Calculated properties

Formula, Symmetry, Case, Functional, Remark, Result
"a-InGaZnO4 (low density, 5.24 g/cc)", -, "O atom (neighbours Ga at 1.89 Å (which has 4 O), In at 2.03 Å (4 O), Zn at 2.09 Å (4 O); 2.01 Å from the defect) at an O vacancy (charge 0; the missing O was bonded to 1 In, 2 Ga and 1 Zn; nearest metals Zn at 1.7 Å, Ga at 1.8 Å, Ga at 1.9 Å, In at 2.5 Å and Zn at 3.7 Å)", r²SCAN with a full core hole, such values missed their lab check; a learned potential made the glass, shift of the onset of the O K-edge absorption (relative to the same atom without the defect) 0.13 eV; shift of the centroid of the O K-edge absorption (relative to the same atom without the defect) -0.18 eV
clean α-Al2O3(0001) surface, -, "reaction MoCl5 → MoCl4* + Cl* (dissociative adsorption), lateral cell area of 1.37 nm²", r²SCAN+rVV10, the saddle covers only part of the step, Bader charge of the reacting O atom at the transition state -1.12 e; Bader charge of the reacting Al atom at the transition state 2.55 e; Bader charge of the reacting Mo atom at the transition state 2.23 e; Bader charge of the reacting Cl atom at the transition state -0.56 e
reaction CF3OCF=CF2(g) + e⁻ → CF3OCFCF(g) + F⁻(g), -, parent molecule: perfluoro(methyl vinyl ether), r²SCAN-D4//ωB97X-D3(BJ), not checked against measurements, thermochemical threshold energy at 0 K 2.05 eV
Pt on N's site in free-standing monolayer h-BN, -, -, hybrid DFT (HSE06), -, most stable charge with Fermi level in mid gap 0.00 e; highest stable charge 1 e; lowest stable charge -1 e
a-Ga-Zn-O (cation ratio Ga:Zn = 1:2), -, "Ga atom (bonded to 4 O; 3.52 Å from the defect) at interstitial H (charge -1; as H on metal; nearest metals Ga at 1.5 Å, Zn at 2.2 Å, Zn at 2.3 Å, Zn at 2.9 Å and Zn at 3.4 Å)", HSE06 on r²SCAN geometries, such values missed their lab check; a learned potential made the glass; usually not the lowest form at this charge, quadrupole coupling C_Q of ⁷¹Ga -15.6 MHz
monoclinic HfO2, "P21/c, #14", "C substitutional on O, threefold-coordinated O site, charge state +4, C relaxed off-site into an interstitial–vacancy-like configuration, free-carrier scattering neglected, defect concentration 1×10²⁰ cm⁻³", r²SCAN + T-matrix and Boltzmann transport, this method missed its lab check on dopants that give free carriers; the host's anharmonic force constants fit less well than usual, mean phonon-defect scattering rate from the mass change alone (1.5 THz) 0.00061 ns⁻¹; mean phonon-defect scattering rate from the mass change alone (2 THz) 0.0018 ns⁻¹; mean phonon-defect scattering rate from the mass change alone (3 THz) 0.0091 ns⁻¹; mean phonon-defect scattering rate from the mass change alone (4 THz) 0.058 ns⁻¹; mean phonon-defect scattering rate from the mass change alone (6 THz) 1.0 ns⁻¹; mean phonon-defect scattering rate from the mass change alone (8 THz) 15 ns⁻¹
reactant complex of the gas-phase ligand exchange Cu(iPr-amd) + AlH(CH3)2 → CuH + Al(iPr-amd)(CH3)2, -, "singlet; iPr-amd: N,N'-diisopropylacetamidinate", ωB97X-D3(BJ), -, Cu-N distance (bond that the reaction breaks) 1.90 Å; Cu-N Mayer bond order (bond that the reaction breaks) 0.62; Al-H distance (bond that the reaction breaks) 1.59 Å; Al-H Mayer bond order (bond that the reaction breaks) 0.96; Cu-H distance (bond that the reaction forms) 3.68 Å; Cu-H Mayer bond order (bond that the reaction forms) 0.00
GaN(1-100) with an overlayer of SiO2, -, model's 2 Ga atoms bonded to three N and one H in the GaN in a stack, PBEsol on HSE06 geometries, atoms' shifts narrowly missed their lab check; one small model of the interface, mean initial-state Ga 2p binding-energy shift (relative to the mean line inside the GaN) -0.38 eV; lowest initial-state Ga 2p binding-energy shift (relative to the mean line inside the GaN) -0.43 eV; highest initial-state Ga 2p binding-energy shift (relative to the mean line inside the GaN) -0.34 eV
oxidative addition (OA) reaction between gaseous Ru(dmbd)(CO)2 and HCl that produces gaseous RuH(dmbd)Cl(CO)2, -, "dmbd: 2,3-dimethylbutadiene", PW6B95-D3(BJ)//ωB97X-D3(BJ), "the same calculation in ωB97M-V missed its lab check on activation energies; part of the path wasn't followed, so the barrier may be higher; one step's saddle wasn't found in DFT", "transition-state enthalpy at 298 K (relative to the separated reactants, singlet path, step 2 of 2) -23.5 kJ/mol"
MgO, Fm-3m, "interstitial H, charge -1, atom: Mg with 6 O at 1.97 to 2.13 Å, 3.5 Å from the defect", HSE06 ΔSCF on r²SCAN geometries, "such values missed their lab check, which had only other elements; the frozen core may make Mg's shifts 10 to 20% too large", core-level Mg 2p binding-energy shift (relative to the perfect crystal) -0.61 eV
pseudomorphic Os on Al(111), -, 1 monolayer, r²SCAN+rVV10, -, work function 5.36 eV; shortest distance from the first layer to substrate Al 2.51 Å; magnitude of the top layer's Hirshfeld spin moment per atom 0.00 μB; top layer's d-band centre relative to the Fermi level -1.16 eV
a-In-Ga-O (cation ratio In:Ga = 1:5), -, "Ga atom (with a share of the trapped electrons; neighbours O at 1.81, 1.88 and 1.89 Å; nearest metal In at 2.58 Å; 2.74 Å from the defect) at interstitial H (charge -1; as a hydroxyl; nearest metals Ga at 2.6 Å, Ga at 2.6 Å, Ga at 2.7 Å, Ga at 2.8 Å and Ga at 2.8 Å)", HSE06 on r²SCAN geometries, "such values missed their lab check; a learned potential made the glass; metals trap two of the electrons, and in HSE06 such forms are almost never as stable as charge +1; includes a lasting rearrangement of the glass", quadrupole coupling C_Q of ⁷¹Ga -23.4 MHz; field-gradient asymmetry η 0.59
"a-SiO2 (1 OH per 6 Si, Si36O75H6 supercell)", -, "reaction Si-OH + NH3 → Si-NH2 + H2O of one molecule with one Si-OH bond, single site chosen for a low-energy product: bond length 1.62 Å, Si under attack bound to 4 O, departing O bound to 1 H and 1 Si with a bond angle of 114°", r²SCAN on r²SCAN+rVV10 geometries, "barely checked against measurements; the glass is a bond-switching model; probably about 0.2 eV too low, to judge by coupled cluster on molecules; the highest of 2 saddles", transition-state energy (relative to the free gas and the empty glass) 1.39 eV
amorphous SiO2 with a surface OH density of 4.1 nm⁻², -, "C atom (in a molecule with no bond to the surface; bonded to 3 H and C; one of 2 alike) of intact adsorbed SiMe3(NEt2), adsorbed at a surface density of 0.69 × 10¹⁴ per cm²", PBEsol ΔSCF on r²SCAN+rVV10 geometries, "not checked against measurements; one small patch, and a learned potential made the glass; the surface is metastable, as it has a lower form; at best metastable, as a reacted form is lower", core-level C 1s binding-energy shift (relative to C bonded to 3 H and C in gaseous SiMe3(NEt2)) 0.42 eV
reaction Ru(Me-amd)2* → Ru(Me-amd)* + Me-amd* on Ru(10-11), -, "Me-amd: N,N'-dimethylacetamidinate", rev-vdW-DF2, this method puts whole depositions too far uphill, reaction energy (each species adsorbed separately) 0.05 eV
gaseous IrCl4, -, name: iridium tetrachloride, r²SCAN-D4//ωB97X-D3(BJ), -, electronic energy of the doublet relative to the quartet 0.40 eV